Calculated properties

Within PBE0-D3(BJ)//ωB97X-D3(BJ), gaseous C2F5CN (name: pentafluoropropionitrile) is found to have a vertical ionization energy of 13.36 eV.

Within r2SCAN, a Ga atom (with a share of the trapped electrons; neighbours O at 1.86, 1.94, 1.94 and 2.12 Å; nearest metal Ga at 2.54 Å; 1.7 Å from the defect) at an O vacancy (charge 0; the missing O was bonded to 3 Ga; nearest metals Ga at 1.5 Å, Ga at 1.7 Å, Ga at 2.0 Å, Ga at 2.8 Å and Ga at 3.1 Å) in am-Ga2O3 (remark: such values missed their lab check; a learned potential made the glass) is found to have a quadrupole coupling C_Q of ⁷¹Ga of -14.9 MHz and a field-gradient asymmetry η of 0.59.

Within RPBE//rev-vdW-DF2, an adlayer of Cp on Mo(111) (1.55 nm² cell) (remark: not checked against measurements; lies above a mixture of thinner and denser layers in rev-vdW-DF2) is found to have a mean formation energy per adsorbate (3.2 per nm², against CH4(g) and H2(g)) of 6.20 eV.

The reaction O-H* + AlMe2(OiPr) → O-AlMe2* + iPrOH (first ligand exchange) on α-cristobalite SiO2(101) at a hydroxyl coverage of 4.9 nm⁻² (one OH per silanol Si) (1.63 nm² cell) was studied in r2SCAN+rVV10 (remark: charges from the smooth valence density), where its Bader charge of the reacting Al atom at the transition state equals 2.35 e.

The reaction Al-O + H2O → Al-OH + H-O of one molecule with one Al-O bond in amorphous Al3O3N (at one 1.74 Å bond picked for a low transition state, with the attacked Al bonded to 3 O and 1 N, and the leaving O to 3 Al at angles of 117° and 126° to the bond) was studied in rev-vdW-DF2 on r2SCAN+rVV10 geometries (remark: the same calculation in r2SCAN+rVV10 missed its lab check on reaction energies; a learned potential made the glass; other bonds change too; the search is unsure in glasses with a metal; the attacked bond doesn't fully break), where its reaction energy (from the free gas and the empty glass, negative if favourable) equals 0.30 eV.

Within TASK on r2SCAN geometries, monoclinic Ga2O3 (β phase, C2/m) with a substitutional Si density of 6.3×10²⁰/cm³ (1.67% of the Ga lattice sites) (periodic array of neutral dopants, site beside 4 O, at the undoped r2SCAN lattice, no spin-orbit coupling) (remark: not checked against measurements) is found to have a dopant scattering potential for electrons (rms matrix element times cell volume, between states 0.56 Å⁻¹ apart and 0.92 eV from the band edge) of 26 eV Å³.

O vacancy near the amorphous Al2O3/amorphous SiO2 interface (1.7 Å into the amorphous SiO2 from interface 1, at a site bonded to 2 Si) was studied in HSE06 (remark: one site in one model; a metastable level; this method missed its lab check; includes rebonding), where its vertical level above valence band of amorphous Al2O3 (charge +1 to 0) equals 5.70 eV, its relaxation energy after the vertical transition (charge +1 to 0) equals 3.37 eV, its vertical level above valence band of amorphous Al2O3 (charge 0 to +1) equals -0.09 eV, its relaxation energy after the vertical transition (charge 0 to +1) equals 2.42 eV and its mass-weighted displacement ΔQ between the charge states (+1/0) equals 13.1 amu^½ Å.

atomic nitrogen on clean p(2×2)-reconstructed Si(100) with asymmetric dimers (coverage 0.85 per nm²) was studied in rev-vdW-DF2//r2SCAN+rVV10 (remark: the same calculation in r2SCAN+rVV10 missed its lab check), where its adsorption energy (negative if bound) equals -5.46 eV and its adsorption energy (against half a free N2 molecule) equals -0.30 eV.

Within r2SCAN+rVV10, the reaction O-[C3H9Si]* + MoO2Cl2 → O-MoO2Cl* + [C3H9Si]Cl at a full inhibitor layer of hexamethyldisilazane (bound by SiMe3(NHSiMe3) + H* → SiC3H9* + SiC3H11N; 2.7 per nm²), less one molecule per cell, on amorphous Al2O3 with 7.2 OH per nm² (1.11 nm² cell) (remark: one patch of a glass that a learned potential made; the slab has a lower form) is found to have a Bader charge of the reacting O atom at the transition state of -1.38 e, a Bader charge of the reacting Si atom at the transition state of 2.91 e, a Bader charge of the reacting Mo atom at the transition state of 2.60 e and a Bader charge of the reacting Cl atom at the transition state of -0.66 e.

Within PBE0-D3(BJ)//ωB97X-D3(BJ), the gas-phase dissociative ionization e⁻ + Ta(NtBu)(OH)3 → Ta(OH)3⁺ + NtBu + 2 e⁻ (remark: not checked against measurements) is found to have a thermochemical threshold energy at 0 K of 12.05 eV.

Within r2SCAN+rVV10, methanesulfonic acid adsorbed on amorphous HfO2 with 6.7 OH/nm² (1.19 nm² cell) (remark: one patch of a glass that a learned potential made) is found to have a change in the cell's dipole moment on adsorption (positive if its positive end points outward) of -0.26 e Å, a zero-point correction to the adsorption energy of 0.02 eV and a harmonic entropy of adsorption (250 °C, 1 bar) of -185 J/(mol K).

Within r2SCAN-D4/SMD//B3LYP-D4 with no outer waters, the aqueous-phase ligand exchange [Ni(H2O)6]²⁺ + C3H3N2⁻ → [Ni(C3H4N2)(OH)(H2O)4]⁺ + H2O (ligand, in any protonation state: imidazole) (remark: the same calculation in ωB97M-V/SMD missed its lab check; the method's mean absolute error on like measurements is 8.8 log units) is found to have a log10 of the binding constant at 25 °C of 11.6.